Within PBEsol ΔSCF on r2SCAN+rVV10 geometries, a surface Ta atom (bonded to 3 N, and to N of the adsorbate; level with the adsorbate-free surface's top heavy atom) beside reacted NF3 (split into N (on Ta) and 3 × F (on Ta)) on bare, distorted (100) surface of cubic TaN (areal coverage of 0.65 per square nanometer) (remark: its lab check passed, but had no case like this; the thin slab distorts; the surface is metastable, as it has a lower form; the slab is probably too thin, so it may be 0.4 eV off; other products may be lower) is found to have a XPS chemical shift of Ta 4f7/2 from the substrate component of -0.48 eV.